Computed values

BeGeAs2 in I-42d; AMSET without the carriers' screening of phonons (r2SCAN's bands fitted to HSE06's, with spin-orbit coupling); POP share of the total electron scattering rate at 600 K (pure crystal) 94 %; best-to-worst-axis S²σ ratio at 600 K from AMSET, at the electron concentration that maximizes the best-axis S²σ 1.5; AMSET-calculated best-axis power factor (PF) at 600 K, maximized over electron concentration 39.3 μW/(cm K²); electrical conductivity σ calculated with AMSET for 10¹⁹ cm⁻³ electron doping at 600 K 192 S/cm; μ_e (n = 10¹⁹ cm⁻³, 600 K, AMSET) 120 cm2/V·s
Tl4Si2Te5Se in P-1; AMSET without the carriers' screening of phonons (r2SCAN's bands fitted to HSE06's, with spin-orbit coupling); POP share of the total electron scattering rate at 600 K (pure crystal) 96 %; best-to-worst-axis S²σ ratio at 600 K from AMSET, at the electron concentration that maximizes the best-axis S²σ 2.4; AMSET-calculated best-axis power factor (PF) at 600 K, maximized over electron concentration 10.7 μW/(cm K²); electrical conductivity σ calculated with AMSET for 10¹⁹ cm⁻³ electron doping at 600 K 13 S/cm; μ_e (n = 10¹⁹ cm⁻³, 600 K, AMSET) 8 cm2/V·s